zinc blende AlAs in #216, hydrogen interstitial (H$_{\mathrm{i}}$) by DD-RSH-CAM -> r$_{min}$(H–As), charge state q = +1 1.51 Å